First-principles data

According to r2SCAN, Nb interface diffusion at the Cu(111) ∥ β-Si3N4(0001) CSL interface (9:1 heterointerface supercell, azimuthal angle 0°, misfit strain of -0.3% and -0.3% accommodated in Si3N4) (remark: this method missed its lab check; an idealized interface; may depend on the cell's width) has a migration activation energy Em of interstitial(cy) Nb parallel to [-101] of 1.26 eV and a migration activation energy Em of interstitial(cy) Nb parallel to [1-21] of 1.26 eV.